Calculations on Sr2MnPt4Ge3 (P-4m2) with r2SCAN meta-GGA yield a Sr-4d N(EF) per eV per Sr atom of 0.37, a Mn-3d N(EF) per eV per Mn atom of 0.17, a Pt-5d N(EF) per eV per Pt atom of 0.29, a Ge-4s N(EF) per eV per Ge atom of 0.038 and a Ge-4p N(EF) per eV per Ge atom of 0.51.
With r2SCAN meta-GGA, we obtain for Hf3SiC2 (P63/mmc) a Hf-5d N(EF) per eV per Hf atom of 0.39, a Si-3p N(EF) per eV per Si atom of 0.20 and a C-2p N(EF) per eV per C atom of 0.066.
Calculations on Sr6SbS4 (Cmcm) with r2SCAN+rVV10 yield a Sr-4d N(EF) per eV per Sr atom of 0.040, a Sb-5s N(EF) per eV per Sb atom of 0.001, a Sb-5p N(EF) per eV per Sb atom of 0.025 and a S-3p N(EF) per eV per S atom of 0.002.
With r2SCAN meta-GGA, we obtain for MgPd8Sn2 (Immm) a Pd-4d N(EF) per eV per Pd atom of 0.22, a Sn-5s N(EF) per eV per Sn atom of 0.087 and a Sn-5p N(EF) per eV per Sn atom of 0.38.
With r2SCAN meta-GGA, we obtain for V3MoRh2 (Cmmm) a V-3d N(EF) per eV per V atom of 1.58, a Mo-4d N(EF) per eV per Mo atom of 0.24 and a Rh-4d N(EF) per eV per Rh atom of 0.70.
With r2SCAN meta-GGA, we obtain for LaRh2SnGe (P4/nmm) a La-5d N(EF) per eV per La atom of 0.67, a La-4f N(EF) per eV per La atom of 0.079, a Rh-4d N(EF) per eV per Rh atom of 0.54, a Sn-5s N(EF) per eV per Sn atom of 0.033, a Sn-5p N(EF) per eV per Sn atom of 0.45 and a Ge-4s N(EF) per eV per Ge atom of 0.063.
Calculations on Pd5In (C2/m) with r2SCAN meta-GGA yield a Pd-4d N(EF) per eV per Pd atom of 0.72, an In-5s N(EF) per eV per In atom of 0.084 and an In-5p N(EF) per eV per In atom of 0.18.
With r2SCAN meta-GGA, we obtain for LaPd7O12 (Im-3) a La-5d N(EF) per eV per La atom of 0.034, a La-4f N(EF) per eV per La atom of 0.010, a Pd-4d N(EF) per eV per Pd atom of 0.59 and an O-2p N(EF) per eV per O atom of 0.26.
Calculations on Mn4AlGeC2 (P-6m2) with r2SCAN meta-GGA yield a Mn-3d N(EF) per eV per Mn atom of 0.71, an Al-3p N(EF) per eV per Al atom of 0.15, a Ge-4s N(EF) per eV per Ge atom of 0.039, a Ge-4p N(EF) per eV per Ge atom of 0.21 and a C-2p N(EF) per eV per C atom of 0.16.
With r2SCAN meta-GGA, we obtain for La4PtCu3 (Pmm2) a La-5d N(EF) per eV per La atom of 1.14, a La-4f N(EF) per eV per La atom of 0.11, a Pt-5d N(EF) per eV per Pt atom of 0.15 and a Cu-3d N(EF) per eV per Cu atom of 0.075.
With r2SCAN meta-GGA, we obtain for Yb2RhRuO6 (C2/m) an Yb-5d N(EF) per eV per Yb atom of 0.044, an Yb-4f N(EF) per eV per Yb atom of 3.23, a Rh-4d N(EF) per eV per Rh atom of 0.27, a Ru-4d N(EF) per eV per Ru atom of 0.95 and an O-2p N(EF) per eV per O atom of 0.11.
Calculations on Fe4Te3Se (Imm2) with r2SCAN+rVV10 yield a Fe-3d N(EF) per eV per Fe atom of 0.11, a Te-5s N(EF) per eV per Te atom of 0.002, a Te-5p N(EF) per eV per Te atom of 0.11 and a Se-4p N(EF) per eV per Se atom of 0.023.